[r2SCAN+rVV10] NiSi(010) (clean surface, Pnma indexing, b = shortest axis), surface Si atom (bonded to 4 Ni and Si, and to Al of the adsorbate; 0.1 Å above the adsorbate-free surface's top heavy atom) beside reacted AlH3(NMe3) (split into C3H11AlN (on Ni and Si) and H (on Si)), at a coverage of 0.89/nm² (remark: the thin slab distorts; the surface is metastable, as it has a lower form; other products may be lower): length of the shortest silicon–nickel bond = 2.24 angstrom, largest bond length d(Si–Ni) = 2.45 angstrom, bonded Si–Si distance = 2.57 angstrom, bond length between surface Si and adsorbate Al = 2.41 angstrom